Simulation summary

compound  system  functional  remark  Ru-C distance in the transition state (breaking bond) [Å]  magnitude of the transition state's imaginary frequency (rigid slab) [cm-1]  net Bader charge on the adsorbate in the transition state [e]  zero-point correction to the forward barrier [eV]
reaction Ru(EtCp)2* → Ru(EtCp)* + (EtCp)* on Ru(0001) precovered with 7.5 O per nm²  1.59 nm² cell  rev-vdW-DF2  DFT didn't follow the whole path  2.13  91  0.62  -0.03